{"compound": "superlattice of alternating (001) layers of perovskite BaTiO3 and BaZrO3", "system": "period of 1 + 1 cation planes, relaxed to zero stress", "method": "DFT (LDA)", "remark": "not checked against measurements", "formation energy relative to 0.5 perovskite BaTiO3 + 0.5 perovskite BaZrO3 [meV per formula unit]": 48.1}